At the r2SCAN+rVV10 level, Y4Bi2Te3 (space group No. 164) shows a net magnetic moment of 0.0 μB per atom. At the r2SCAN level, TaFeCoAl (space group F-43m) shows a net magnetic moment of 0.0 μB per atom. According to r2SCAN+rVV10, HgAu2O2 (space group C2/c) has a net magnetic moment of 0.0 μB per atom. At the r2SCAN+U level, Pb2CrVO6 (space group No. 11) shows a net magnetic moment of 0.3 μB per atom.